Computed values

- W2MoAu2Si5 (space group Pmmn), compare: mixture: LDA against the same mixture relaxed again ΔE_LDA vs. competing-phase mixture 40 meV per atom
- trigonal AlGaNi2Si (space group #156): RPBE H adsorption energy (RPBE) -0.17 eV
- ScBeAlSiC3 (space group P63mc): r2SCAN bulk elastic modulus 191 GPa
- tetragonal VNiCuO4 (space group #91): r2SCAN+U calculated energy gap 0.00 eV
- hexagonal Au6Cu2HfPa3 (space group #191), neutral Cu vacancy (V_Cu), Cu-rich limit: r2SCAN formation enthalpy 1.13 eV
- NaGdZn6V16O48 (space group P1), (-111) surface: r2SCAN surface energy γ 0.54 J/m^2
- triclinic PtSb32O47 (space group #1): r2SCANh average volume per atom 17.3 Å^3/atom
- orthorhombic Sn8CuSrBa6O24 (space group #38): PBEsol (remark: the magnetic order is undecided) maximum on-site magnetic moment 0.56 μB, magnetisation μ0M 0.02 T, energy advantage of parallel spin alignment over the best alternative arrangement -1 meV per magnetic atom
- hexagonal DyCsS2 (space group #194): r2SCAN+rVV10 (remark: 4f levels left out) calculated energy gap 2.48 eV
- Sc2ReSi2 (space group P4/mbm): r2SCAN total magnetic moment per atom 0.00 μB/atom
- tetragonal InCu2BS4 (space group #82): r2SCAN+rVV10 average volume per atom 17.3 Å^3/atom
- rhombohedral SnNi3Ge (space group #166): r2SCAN bulk elastic modulus 139 GPa
- rhombohedral Al3CuHfSc (space group #160): r2SCAN crystal density 6.09 g/cc, decomposition energy (negative if stable) 23 meV per atom, cohesive energy 4.66 eV atom⁻¹, DOS(EF) 0.63 per eV per atom
- monoclinic Cu2Ni3 (space group #12): r2SCAN formation enthalpy 0.03 eV atom⁻¹
- rhombohedral Al2DyLaO6 (space group #155): r2SCAN crystal density 7.13 g/cc, decomposition energy (negative if stable) 34 meV per atom
- CdBe3Se4 (space group I-42m): r2SCAN+rVV10 average volume per atom 19.6 Å^3/atom
- trigonal Al3YSe6 (space group #163): HSE06 calculated lowest direct bandgap 3.71 eV
- monoclinic Sc2BaTe4(0 0 1) surface (space group #10): the study of adsorption in HSE06 (starting from r2SCAN's structures) E_ads of CO (HSE06) -0.26 eV
- cubic ZnHg3BaTe5 (space group #198): r2SCAN total magnetic moment per atom 0.00 μB/atom
- CaN9 (space group I422): r2SCAN crystal density 1.43 g/cc, decomposition energy (negative if stable) 47 meV per atom, cohesive energy 4.68 eV atom⁻¹, DOS(EF) 0.42 per eV per atom
- ScZrFeAl3 (space group R3m): r2SCAN average formation energy E_f for a vacancy set 2.07 eV
- LaScSi2B2O10 (space group Pc): HSE06 calculated energy gap 6.29 eV
- tetragonal InPdSb (space group #131): r2SCAN calculated energy gap 0.00 eV
- rhombohedral diyttrium trisulfide (space group #166): r2SCAN+D4 total magnetic moment per atom 0.00 μB/atom